Calculated properties

Calculations on the reaction [C2H3O2]* + MoOCl4 → Cl* + [C2H3O2]MoOCl3 at a full inhibitor layer of acetic acid (bound by AcOH + OH* → C2H3O2* + H2O; 3.4 per nm²), less one molecule per cell, on OH-terminated amorphous SiO₂ (4.1 OH nm⁻²) (1.45 nm² supercell, gas pressure 10 Pa) with transition-state theory on rev-vdW-DF2//r2SCAN+rVV10 (remark: not checked against measurements; from a constrained structure, not a true saddle; one patch of a glass that a learned potential made; the slab has a lower form; with estimated vibrations) yield a log10(net TOF / s⁻¹) at 250 °C, without competing reactions of -10.8, a log10(net TOF / s⁻¹) at 400 °C, without competing reactions of -8.5 and a log10(net TOF / s⁻¹) at 550 °C, without competing reactions of -7.0.